Calculated properties

- Cu₂TeSe₆ [P-31m]: TM energy of formation 0.04 eV per atom
- In₄AlN₄Sb [R3m]: DFT (LDA) density of states within about 0.2 eV of the Fermi level 0.158 states/eV per atom